Task: estimate the Boltzmann equation in r2SCAN result for MgMnTe<sub>2</sub> in P-4m2.
Answer: fraction of the phonon thermal conductivity carried by interband tunneling at 300 K (r2SCAN BTE) 0.40 % and mean relative phonon linewidth at 300 K (r2SCAN) 1.0 %